{"compound": "bare copper(111)", "system": "reaction [C2H3O2]* + CoCp(CO)2 → [C2H3O2]Co(C5H5)(CO)* + CO (CoCp(CO)2 = dicarbonyl(cyclopentadienyl)cobalt) at a full inhibitor layer of acetic acid (bound by AcOH → C2H3O2* + ½ H2; 6.7 per nm²), 1.48 nm² periodic slab model", "method": "optB88-vdW//r2SCAN+rVV10", "remark": "not checked against measurements; its electronic state is in doubt", "TS energy relative to separated reactants [eV]": 1.15, "E_a from the adsorbed state [eV]": 1.72}
{"compound": "amorphous Si3N4 with 4.3 NH2 and 4.3 NH per nm², carrying the product of Ru(PhEt)(Et-chd) → Ru(PhEt)* + Et-chd", "system": "reaction Ru(PhEt)* + H2 → Ru(PhEt)(H2) (which leaves the surface, with the co-reactant's H-H bond parted), 1.16 nm² cell", "method": "ωB97M-V//r2SCAN+rVV10", "remark": "not checked against measurements; a higher saddle may lie on the way; a lower path may exist; a spin crossing wasn't calculated; includes a rearrangement of the surface; its edge-sharing tetrahedra may be unusually reactive; its electronic state is in doubt; one patch of a glass that a learned potential made; the precursor's own reaction is doubtful; the reference surface relaxed to a lower form; the slab has a lower form; the surface rearranged as it relaxed", "E_a from the adsorbed state [eV]": 0.69}
{"compound": "amorphous SiO2 with 4.1 OH per nm²", "system": "reaction [C6H5O3P]H* + MoO2Cl2 → [C6H5O3P]MoO2Cl* + HCl at a full inhibitor layer of phenylphosphonic acid (bound by PhPO3H2 + OH* → PC6H6O3* + H2O; 3.4 per nm²), less one molecule per cell,, 1.45 nm² cell, gas at 10 Pa", "method": "transition-state theory on rev-vdW-DF2//r2SCAN+rVV10", "remark": "not checked against measurements; a chelated product may be lower; one patch of a glass that a learned potential made; the slab has a lower form; with estimated vibrations", "log10 of the backward rate constant (s⁻¹) at 400 °C": 11.4}
{"compound": "amorphous MoO3 with 4.1 OH per nm² (a model of molybdenum's native oxide)", "system": "reaction Ru(tmm)(CO)3 → Ru(tmm)(CO)2* + CO (Ru(tmm)(CO)3 = tricarbonyl(trimethylenemethane)ruthenium) at a full inhibitor layer of butylphosphonic acid (bound by BuPO3H2 + OH* → PC4H10O3* + H2O; 3.4 per nm²), less one molecule per cell,, 1.46 nm² cell, gas at 10 Pa", "method": "transition-state theory on optB88-vdW//r2SCAN+rVV10", "remark": "not checked against measurements; a structure isn't fully relaxed; from a constrained structure, not a true saddle; one patch of a glass that a learned potential made; the reference layer relaxed to a lower form; with estimated vibrations", "log10 of the site-normalised net rate (s⁻¹) at 150 °C, parallel reactions not considered": -16.7, "log10 of the site-normalised net rate (s⁻¹) at 250 °C, parallel reactions not considered": -13.4, "log10 of the site-normalised net rate (s⁻¹) at 350 °C, parallel reactions not considered": -11.2}
{"compound": "TiN (100), bare", "system": "reaction [C2H5S]* + Ru(tmm)(CO)3 → [C2H5S]Ru(tmm)(CO)2* + CO (Ru(tmm)(CO)3 = tricarbonyl(trimethylenemethane)ruthenium) at a full inhibitor layer of diethyl disulfide (bound by Et2S2 → 2 C2H5S*; 2.8 per nm²), less one molecule per cell,, 1.78 nm² supercell, gas pressure 10 Pa", "method": "transition-state theory on r2SCAN+rVV10", "remark": "not checked against measurements; a higher saddle may lie on the way; from a constrained structure, not a true saddle; with estimated vibrations", "k_B T² d ln k/dT for the reaction from the adsorbed state at 250 °C [eV]": 2.63, "log10 of the forward prefactor in s⁻¹ at 250 °C, with the adsorbed state as the initial state": 13.1, "log10 of the forward rate constant from the adsorbed state (s⁻¹) at 250 °C": -12.3, "base-10 logarithm of the reactive sticking coefficient, 250 °C": -21.9}
{"compound": "bare W(110)", "system": "reaction MoO2Cl2 → MoOCl2* + O* at a full inhibitor layer of butanethiol (bound by BuSH → C4H9S* + ½ H2; 6.1 per nm²), less one molecule per cell,, 1.48 nm² cell, gas at 10 Pa", "method": "transition-state theory on optB88-vdW//r2SCAN+rVV10", "remark": "not checked against measurements; from a constrained structure, not a true saddle; the rate leaves out the wait in a deeper state, so may be far too fast; the reference layer relaxed to a lower form; the top may be a constrained point on the way into the layer; with estimated vibrations", "log10 of the backward rate constant (s⁻¹) at 400 °C": -10.5, "base-10 logarithm of the reactive sticking coefficient, 400 °C": -0.2}
{"compound": "O-Co(C₅H₅)*-modified a-Al₂O₃ (7.2 OH per square nanometre), the chemisorbed product of O-H* + CoCp2 → O-Co(C₅H₅)* + CpH", "system": "reaction Co(C5H5)* + H2 → CoH(C5H5)* + H* (with that H on an atom that held the fragment), 1.11 nm² periodic slab model", "method": "optB88-vdW//r2SCAN+rVV10", "remark": "not checked against measurements; its electronic state is in doubt; one patch of a glass that a learned potential made; the precursor's own reaction is doubtful; the reference surface isn't in its lowest form; the slab has a lower form", "TS energy relative to separated reactants [eV]": 0.29}
{"compound": "bare molybdenum(110)", "system": "reaction MoO2Br2 → MoO2Br* + Br* at a full inhibitor layer of butanethiol (bound by BuSH → C4H9S* + ½ H2; 5.9 per nm²), 1.54 nm² supercell, gas pressure 10 Pa", "method": "transition-state theory on optB88-vdW//r2SCAN+rVV10", "remark": "not checked against measurements; from a constrained structure, not a true saddle; the adsorbed precursor is ionized, so this holds only at about one per cell; the inhibitors move aside, over an unknown barrier; the top may be a constrained point on the way into the layer; with estimated vibrations", "k_B T² d ln k/dT for the reaction from the adsorbed state at 400 °C [eV]": 2.16, "log10 of the forward rate constant from the adsorbed state (s⁻¹) at 400 °C": -4.0}
{"compound": "bare ruthenium(0001)", "system": "dicobalt hexacarbonyl tert-butylacetylene adsorbed on a full inhibitor layer of (dimethylamino)trimethylsilane (bound by SiMe3(NMe2) → SiC5H14N* + ½ H2; 1.9 per nm²), less one molecule per cell,, 1.57 nm² periodic slab model", "method": "rev-vdW-DF2//r2SCAN+rVV10", "remark": "not checked against measurements", "energy of molecular adsorption, with negative values meaning bound [eV]": -6.67}
{"compound": "bare platinum(111)", "system": "MoCl5 adsorbed on a full inhibitor layer of pyridine (bound by pyridine → C5H4N* + ½ H2; 4.2 per nm²), 1.67 nm² periodic slab model", "method": "transition-state theory on rev-vdW-DF2//r2SCAN+rVV10", "remark": "not checked against measurements; each molecule is taken to wait as the bound ion; the adsorbed precursor is ionized, so this holds only at about one per cell; with estimated vibrations", "Arrhenius activation energy for molecular desorption (400 °C) [eV]": 1.71, "log10 of the rate coefficient for molecular desorption in s⁻¹ at 250 °C": 0.4, "log10 of the rate coefficient for molecular desorption in s⁻¹ at 400 °C": 4.1, "log10 of the rate coefficient for molecular desorption in s⁻¹ at 550 °C": 6.4}
{"compound": "amorphous HfO₂ with 6.7 OH/nm²", "system": "tetrakis(ethylmethylamido)hafnium adsorbed on a full inhibitor layer of ethanol (bound by EtOH + OH* → C2H5O* + H2O; 5.9 per nm²), less one molecule per cell,, 1.19 nm² supercell, gas pressure 10 Pa", "method": "transition-state theory on HSE06-D3(BJ)//r2SCAN+rVV10", "remark": "not checked against measurements; crowded by its periodic images; one patch of a glass that a learned potential made; with estimated vibrations", "log10 of the equilibrium fractional coverage by the intact molecule at 250 °C, ignoring reactions": -7.1}
{"compound": "bare Co(0001)", "system": "trichloro(cyclopentadienyl)hafnium adsorbed, 0.84 nm² cell", "method": "transition-state theory on r2SCAN+rVV10", "Arrhenius activation energy for molecular desorption (250 °C) [eV]": 2.08, "log10 of the pre-exponential factor for molecular desorption in s⁻¹ at 250 °C": 18.2, "log10 of the rate coefficient for molecular desorption in s⁻¹ at 150 °C": -6.6, "log10 of the rate coefficient for molecular desorption in s⁻¹ at 250 °C": -1.8, "log10 of the rate coefficient for molecular desorption in s⁻¹ at 350 °C": 1.4, "log10 of the rate coefficient for molecular desorption in s⁻¹ at 450 °C": 3.7}